DFT results

Hf2Ti2CN3 in P4/mmm, no. 123, neutral N monovacancy (V_N) (next to 4 Hf and 2 Ti), 32-site supercell, all Δμ = 0 relative to the elemental phases
functional: AM05
remark: doubtful: it includes the strain energy of another functional's geometry
E_form: 3.91 eV

Hf4CuGaC2 in P-6m2, no. 187, neutral Ga on the Hf site (Ga_Hf) (site 2 of 2), 32-site supercell, all Δμ = 0 relative to the elemental phases
functional: r2SCAN+SOC
E_form: 2.14 eV

Nb2CSe2 in P-3m1, no. 164, neutral Nb self-interstitial (Nb_i), 35-site supercell, all Δμ = 0 relative to the elemental phases
functional: r2SCAN+SOC
remark: doubtful: it includes the strain energy of another functional's geometry
E_form: 1.30 eV

SmC3O6H3 in R3m, no. 160, neutral O self-interstitial (O_i), 26-site supercell, all Δμ = 0 relative to the elemental phases
functional: DFT-r2SCAN
remark: doubtful: it includes the strain energy of another functional's geometry
E_form: -2.53 eV

Sn4S5 in I4/m, no. 87, neutral S monovacancy (V_S) (5-fold site), supercell of 36 atoms, under sulfur-rich conditions
functional: DFT-PBEsol
E_form: 0.95 eV

ZrNb2Al in P4/mmm, no. 123, neutral Zr monovacancy (V_Zr), 32-site supercell, all Δμ = 0 relative to the elemental phases
functional: r2SCAN+SOC
remark: doubtful: it includes the strain energy of another functional's geometry
E_form: 3.09 eV

MgAg5Zn2 in I4/mcm, no. 140, neutral Zn on the Mg site (Zn_Mg), 32-site supercell, all Δμ = 0 relative to the elemental phases
functional: DFT-r2SCAN
E_form: 0.28 eV

LiZrRhPb in F-43m, no. 216, neutral Zr monovacancy (V_Zr), 32-site supercell, all Δμ = 0 relative to the elemental phases
functional: TM
remark: doubtful: the cell isn't fully relaxed
E_form: 2.44 eV

Ti2NbSn in Fm-3m, no. 225, neutral Nb monovacancy (V_Nb), 32-site supercell, all Δμ = 0 relative to the elemental phases
functional: DFT-r2SCAN
E_form: 0.89 eV

Ga5AlN6 in Pmm2, no. 25, neutral Al monovacancy (V_Al), 48-site supercell, all Δμ = 0 relative to the elemental phases
functional: r2SCAN+rVV10
E_form: 9.47 eV

La5B2N4O2 in P-1, no. 2, neutral B monovacancy (V_B), 26-site supercell, all Δμ = 0 relative to the elemental phases
functional: DFT-HSE06
remark: doubtful: it includes the strain energy of another functional's geometry
E_form: 3.18 eV

lanthanum niobate (LaNbO4) in P21, no. 4, neutral La monovacancy (V_La), 24-site supercell, all Δμ = 0 relative to the elemental phases
functional: SCAN+rVV10
remark: doubtful: it includes the strain energy of another functional's geometry
E_form: 14.58 eV

In5GaSe4S2 in P3m1, neutral S vacancy (site 2 of 2), 36-atom cell, from the pure elements
functional: r2SCAN+D3(BJ)
E_form: 2.91 eV

MgMnHfSe4 in Imma, neutral Mn vacancy, 28-atom cell, from the pure elements
functional: DFT-r2SCAN
remark: doubtful: it includes the strain energy of another functional's geometry
E_form: 2.51 eV

Fe4CoAl in P4/mmm, no. 123, neutral Fe monovacancy (V_Fe) (14-fold site), 24-site supercell, all Δμ = 0 relative to the elemental phases
functional: DFT-PBEsol
E_form: 1.12 eV

CaCu12 in C2/m, no. 12, neutral Cu monovacancy (V_Cu) (site 3 of 3), supercell of 26 atoms, under calcium-rich conditions
functional: r2SCAN+D3(BJ)-ATM
E_form: 1.10 eV